DFT results

r2SCAN meta-GGA run on 4H-SiC in P63mc, Be on Si's site next to P on C's site, in its lowest form at each charge (remark: not checked against measurements) finished: relaxation volume (charge 0) = 8.2 Å³, slope of the formation energy with tensile biaxial strain in the (001) plane (charge 0) = -174 meV/%, slope of the formation energy with tensile strain under uniaxial stress along [100] (charge 0, minimum over orientations) = -124 meV/%, slope of the formation energy with tensile strain under uniaxial stress along [100] (charge 0, maximum over orientations) = -42 meV/%
DD-r2SCAN run on monoclinic HfO2 in P21/c, Nb on Hf's site next to Sc on Hf's site, in its lowest form at each charge (remark: not checked against measurements) finished: relaxation volume (charge +1, Fermi level at the valence band top) = -2.8 Å³, relaxation volume (charge +1, Fermi level at the conduction band bottom) = -1.6 Å³